Calculated properties

Al(N(CH3)2)(acac) adsorbed on Al/Sc-terminated Al3Sc(111), acac: acetylacetonate / rev-vdW-DF2 / adsorbate-induced work function change, one adsorbate per 2.03 nm²: -0.57 eV / upper end of the adsorbate's harmonic vibrational spectrum: 3074 cm⁻¹
O3 on the bare titanium (0001) surface, coverage 0.84 per nm², reacted: split into 3 × O (on Ti), 2 O-O bonds opened / r2SCAN+rVV10 (remark: the slab's magnetism is unchecked; the slab's magnetism is probably much exaggerated) / work function change upon adsorption: 0.13 eV / unsigned net spin moment of the adsorbate by Hirshfeld population analysis: 0.03 μB
ring-C6 adsorbed on Al-terminated Al3Ti(110), ring-C6: a ring of bare carbon atoms / rev-vdW-DF2 (remark: the surface itself rearranges) / adsorbate-induced work function change, one adsorbate per 1.4 nm²: -0.14 eV / upper end of the adsorbate's harmonic vibrational spectrum: 1258 cm⁻¹
Al(N(CH3)2) adsorbed on Al-terminated Al3Ta(110) / rev-vdW-DF2 / adsorbate-induced work function change, one adsorbate per 1.4 nm²: -0.44 eV / upper end of the adsorbate's harmonic vibrational spectrum: 2981 cm⁻¹
OH on the bare aluminum (111) surface, coverage 0.91 per nm², intact / r2SCAN+rVV10 / work function change upon adsorption: -0.44 eV / unsigned net spin moment of the adsorbate by Hirshfeld population analysis: 0.00 μB
RuO4 on Al-terminated RuAl(100) with 14.9 preadsorbed Al atoms per nm², 1.07 nm² cell / rev-vdW-DF2 (remark: the surface itself rearranges; an adsorbed state may be short-lived; it may split as it lands; the layer is metastable) / adsorption-induced work function change: 0.18 eV / upper end of the adsorbate's harmonic vibrational spectrum: 635 cm⁻¹
Al(hfac)Cl adsorbed on Al-terminated θ-CuAl2(001), hfac: hexafluoroacetylacetonate / rev-vdW-DF2 / adsorbate-induced work function change, one adsorbate per 1.83 nm²: 0.61 eV / upper end of the adsorbate's harmonic vibrational spectrum: 3092 cm⁻¹
Al(CH3)3 on a clean Re(0001) slab, coverage 0.95 per nm², intact / r2SCAN+rVV10 / work function change upon adsorption: -0.85 eV
clean TiN(100) with adsorbed C2H2, coverage 0.86 per nm², intact / r2SCAN+rVV10 / work function change upon adsorption: 0.65 eV
atomic Al adsorbed on Rh(111) precovered with 11.9 AlF per nm², 1.01 nm² cell / rev-vdW-DF2 (remark: the layer rearranges into a higher form than its reference, and a lower one may exist; the search may have missed a lower arrangement of the layer) / adsorption-induced work function change: 0.14 eV / upper end of the adsorbate's harmonic vibrational spectrum: 386 cm⁻¹
AlMe3 adsorbed on bare θ-TaN(0001), ending in Ta, coverage 1.12 per nm², intact / r2SCAN+rVV10 (remark: the surface is metastable, as it has a lower form; at best metastable, as a reacted form is lower in r2SCAN+rVV10) / work function change upon adsorption: -1.06 eV